Simulation summary

crystal & space group & system & theory & formation energy [eV atom⁻¹] \\
\hline
murdochite-type Mg6MnO8 & - & - & r2SCAN & -2.82 \\
Ba7FeNb4O24V4 & C2, no. 5 & - & HSE06 & -2.88 \\
Y16ZrRu15O48 & P-1 & - & r2SCAN & -2.52 \\
As7In24RhSe48 & P1, no. 1 & - & r²SCAN+rVV10 & -0.51 \\
Cl7RhSe2 & P21/c, no. 14 & - & r²SCAN+rVV10 & -0.63 \\
Cu3AuAl4Te8 & P1 & - & r²SCAN+rVV10 & -0.37 \\
Y24Al7WO48 & P1 & - & r2SCAN & -3.66 \\
Al8Fe4La & I4/mmm, no. 139 & - & r2SCAN & -0.34 \\
Ga16MgZr31 & Fmm2, no. 42 & - & r2SCAN & -0.51 \\
Ca47FeO16Sn16 & Cm, no. 8 & - & r2SCAN & -1.76 \\
InSSc3 & Pnma, no. 62 & - & r2SCAN & -1.13 \\
Ag4K2S3 & C2/m, no. 12 & - & r²SCANh & -0.63 \\
Cu3Ga8Pd & Pm-3m, no. 221 & - & r2SCAN & -0.19 \\
La3PS2 & Immm, no. 71 & spin-restricted & r2SCAN & -2.28 \\
AsGe2Te3 & Immm, no. 71 & - & r²SCAN+rVV10 & 0.06 \\
sulvanite Cu3NbTe4 & P-43m & - & r2SCAN & -0.36 \\
CuGeNO & Pmc21, no. 26 & - & r²SCAN+rVV10 & -0.66 \\
CuNb4Se6Te2 & P63mc, no. 186 & - & r2SCAN & -0.82 \\
NNb6O20Sr7 & P-1, no. 2 & spin-restricted & r2SCAN & -3.10 \\
Bi3O6Y & R-3, no. 148 & - & r²SCAN+rVV10 & -1.91 \\
As4Ba3Bi & Immm, no. 71 & - & r²SCAN+rVV10 & -1.02 \\
Fe19O48Si12 & P-1, no. 2 & - & r2SCAN & -2.16 \\
AgAs32Be16Sn15 & P-4, no. 81 & - & r2SCAN & -0.21 \\
CGaV2 MAX phase & - & - & r2SCAN & -0.59 \\